DFT results

crystal & symmetry & functional & computed E$_{g}$ (direct) [eV] \\
\hline
FrYSe$_{2}$ & R$\bar{3}$m & ωB97X & 7.112 \\